Computed values

| Formula | System | Theory | Remark | C_Q(¹¹⁵In) [MHz] |
|---|---|---|---|---|
| a-InGaZnO4 | In atom (bonded to 6 O; to 5 O without the defect; 3.64 Å from the defect) at interstitial H (charge +1; as a hydroxyl; nearest metals Zn at 2.3 Å, Zn at 2.3 Å, Zn at 2.5 Å, In at 2.6 Å and Ga at 2.9 Å) | LAK on r2SCAN geometries | such values missed their lab check, which had only other elements; a learned potential made the glass | 413 |